Calculated properties

With HSE03, we obtain for Bi2CdMn (P4/nmm) a net spin moment of 0.00 μ_B/atom. With DFT-PBE, we obtain for LaNiSn (Pnma) a net spin moment of 0.00 μ_B/atom. Calculations on HfO6PbTi2 (R32) with AM05 yield a net spin moment of 0.13 μ_B/atom. Calculations on Fe3Co4Ni2Ge3 (P-3m1) with DFT-PBE yield a net spin moment of 1.18 μ_B/atom. Calculations on NiPd (R-3m) (uniaxial [11-20] strain of -0.5%) with DFT-PBE yield a net spin moment of 0.50 μ_B/atom. With DFT-PBE, we obtain for As8Ni3Zr4 (P-4m2) a net spin moment of 0.00 μ_B/atom. With LDA+U, we obtain for CdCl2-type Cl2Ni (pressurized to 4.5 GPa) a net spin moment of 0.67 μ_B/atom. Calculations on Cr2PAs (Pmn21) (+2% uniaxial strain along [010]) with TPSS yield a net spin moment of 0.48 μ_B/atom. With DFT-PBE, we obtain for S4SnV (Cmmm) a net spin moment of 0.18 μ_B/atom. With DFT-PBEsol, we obtain for AlFeMnPt (F-43m) a net spin moment of 1.01 μ_B/atom. With DFT-PBEsol, we obtain for Fe2Ni3Pt3 (P4mm) (-1.5% (001) biaxial strain) a net spin moment of 1.14 μ_B/atom. Calculations on O8Ti3V (P-4m2) (uniaxial [001] strain of +3%, laterally clamped) with DFT (LDA) yield a net spin moment of 0.08 μ_B/atom. With DFT-r2SCAN, we obtain for AlCoRuSn (P4mm) (+1% (001) biaxial strain) a net spin moment of 0.15 μ_B/atom. With DFT-r2SCAN, we obtain for GeMnO3 (R-3) (with the lattice vectors of GeTiO3) a net spin moment of 0.60 μ_B/atom. Calculations on Bi2Co3Te2 (C2/m) with WC yield a net spin moment of 0.18 μ_B/atom. With DFT-PBEsol, we obtain for CoCuNi (P3m1) (uniaxial [1-100] strain of -3%) a net spin moment of 0.73 μ_B/atom. Calculations on S8VZr3 (P2/m) with DFT (LDA) yield a net spin moment of 0.08 μ_B/atom. With DFT-PBE, we obtain for FeLa2O6Ti (P4/mmm) a net spin moment of 0.32 μ_B/atom. With DFT-r2SCAN, we obtain for CuCr2S4 (Fd-3m) a net spin moment of 0.73 μ_B/atom. Experimentally, it has a saturation moment per atom of 0.71 μB (spinel, approximate value). With PBE+U, we obtain for CoNaO4Ta (P4322) a net spin moment of 0.00 μ_B/atom. Calculations on TeV (Cmcm) with WC (remark: doubtful: it relaxed to a cell whose proportions differ from the given one's by over 8%) yield a net spin moment of 0.00 μ_B/atom. Calculations on LiMnO2 (R3m) with DFT-PBEsol (remark: not the ground state) yield a net spin moment of 0.99 μ_B/atom. Calculations on CuGaNi2 (Fm-3m) (with the lattice vectors of TiNi2Cu) with DFT-PBE yield a net spin moment of 0.00 μ_B/atom. Calculations on BiCoO6Sr3 (R-3c) with PBE+U yield a net spin moment of 0.00 μ_B/atom. With DFT-PBE, we obtain for MnCoPtNi (Pmm2) (+1% biaxial strain in the (100) plane) a net spin moment of 1.54 μ_B/atom. With DFT-PBEsol, we obtain for B4CoFe3 (Pm) (uniaxial [001] strain of +1%) a net spin moment of 0.42 μ_B/atom. With DFT-PBEsol, we obtain for a sheet of Zr2VWSe8 (on the lattice of Zr2VWS8) (remark: doubtful) a net spin moment of 0.13 μ_B/atom. With DFT (LDA), we obtain for CrO2Pd (C2/m) (uniaxial [010] strain of +3%, laterally clamped) a net spin moment of 0.00 μ_B/atom. Calculations on FeGeLa (P-62m) (with the lattice vectors of ScFeGe) with PW91 yield a net spin moment of 0.35 μ_B/atom. Calculations on CoSb (P63/mmc) (with the lattice vectors of CoAs) with DFT-r2SCAN yield a net spin moment of 0.00 μ_B/atom. With DFT-r2SCAN, we obtain for Cr6MoO12 (R-3) a net spin moment of 0.95 μ_B/atom. With PBE+U, we obtain for CoLi2MnO3 (P212121) a net spin moment of 0.29 μ_B/atom.